## bare Ru(0001), reaction [C6H6N]* + Ru(cymene)(chd) → [C6H6N]Ru(cymene)* + chd (Ru(cymene)(chd) = (1,3-cyclohexadiene)(p-cymene)ruthenium) at a full inhibitor layer of aniline (bound by aniline → C6H6N* + ½ H2; 1.9 per nm²), less one molecule per cell,, 1.57 nm² cell
optB88-vdW//r²SCAN+rVV10 results
remark: not checked against measurements
reaction energy from the separated reactants to the adsorbed products: -1.66 eV

## In$_2$O$_3$ in the amorphous phase, In atom (bonded to 6 O; 3.54 Å from the defect) at interstitial H (charge -1; as a hydroxyl; nearest metals In at 2.6 Å, In at 2.7 Å, In at 3.0 Å, In at 3.2 Å and In at 3.2 Å)
HSE06 on r²SCAN geometries results
remark: such values missed their lab check, which had only other elements; a learned potential made the glass; it may ionize in a larger cell; metals trap two of the electrons, and in HSE06 such forms are almost never as stable as charge +1; includes a lasting rearrangement of the glass; the sign means little, as η is near 1
nuclear quadrupole interaction constant C_Q(¹¹⁵In): 195 MHz